Simulation summary

Calculations on Cu₂N₂C₂SO (Pm, No. 6) with MACE-MPA-0+D3(BJ) (machine-learned potential) (remark: doubtful: it relaxed to a cell whose proportions differ from the given one's by over 8%) yield a lowest optical phonon at the zone centre (negative if imaginary) of 31.34 cm⁻¹.
With TM, we obtain for RhPt2Zn (I-4m2) a calculated band gap of 0.0 eV.
Calculations on SnPtS₄ (Imma, No. 74) with MS0 (remark: doubtful: it includes the strain energy of another functional's geometry) yield an energy of formation of -0.4 eV/atom.
With LDA, we obtain for Y₂GaAl (Fm3̄m, No. 225) an energy of formation of -0.5 eV/atom.
With HSE06, we obtain for Ta₄CuAl₃ (P3m1, No. 156) an energy of formation of 0.0 eV/atom.
With HSE06, we obtain for MgPtPd₂ (P4/mmm, No. 123) (remark: doubtful) a mean Fermi velocity of 4.725 10⁵ m/s.
Calculations on Zr₄Ru (I4/m, No. 87) with r2SCAN+SOC (remark: doubtful: it includes the strain energy of another functional's geometry) yield an energy of formation of -0.3 eV/atom.
Calculations on Hf4CuC2S (P-6m2) with BEEF-vdW yield an energy of formation of -0.9 eV/atom.
Calculations on ZrWSn₂Se₈ (C2/m, No. 12) with BEEF-vdW yield an energy of formation of -0.5 eV/atom.
With PBEsol, we obtain for Na₂HgSiSeTe₃ (Cm, No. 8) a mean distance from Na to its 4 nearest neighbours of 3.101 Å.
Calculations on HfZr₄Au (P4/mmm, No. 123) with PBEsol yield a calculated band gap of 0.0 eV.
Calculations on CaZnHf₂O₆ (Imm2, No. 44) with LDA yield a mean electron mass of 0.45 m_e.
With MACE-MPA-0 (machine-learned potential), we obtain for Cu₂AuAsSe₄ (I4̄2m, No. 121) a volume of 24 Å³/atom.
Calculations on In₃Al₂N₅ (I4̄m2, No. 119) with PET-OMat-S (machine-learned potential) yield a lowest optical phonon at the zone centre (negative if imaginary) of 85.45 cm⁻¹.
Measurements on CuInS2 (roquesite, I-42d) find a hole mass of 1.3 m_e (Hall effect). Calculations on CuAu-ordered CuInS2 (P-4m2) with mTASK yield a hole mass (harmonic mean over directions) of 0.440 m_e.
Calculations on NaGaSe₂S (Cm, No. 8) with HSEsol yield a volume of 23 Å³/atom.
Calculations on SnGe₂SiS₈ (P4̄, No. 81) with PBEsol yield a calculated band gap of 2.3 eV.
With HSE06+BSE, we obtain for RbNaMgSe₂ (I4̄m2, No. 119) (on the lattice of RbNaCdSe2) a refractive index at 589 nm with excitons of 2.408.
Calculations on KAg₂Sb (Fm3̄m, No. 225) with PET-OMat-S (machine-learned potential) yield a lowest optical phonon at the zone centre (negative if imaginary) of -27.53 cm⁻¹.
Calculations on Cs2PbCl2At2 (I4/mmm) (+2% uniaxial strain along [110]) with r2SCAN yield a calculated smallest direct gap of 2.619 eV.
Calculations on In₆GaSb₂As₅ (R3m, No. 160) with HSE06 yield a calculated band gap of 0.0 eV.
Calculations on chalcopyrite ZnSiN₂ (+3% biaxial strain in the (110) plane) with PBEsol yield an energy relative to the unstrained cell of 24.19 meV/atom and a mean in-plane stress, positive in tension of 12.22 GPa.
Calculations on TlSbF₄ (C2, No. 5) (-1% biaxial strain in the (001) plane) with MACE-MPA-0 (machine-learned potential) (remark: without LO-TO splitting) yield a top optical phonon of 484 cm-1.
With r2SCAN, we obtain for Pb₄HgSSe₄ (R3m, No. 160) a volume of 36 Å³/atom.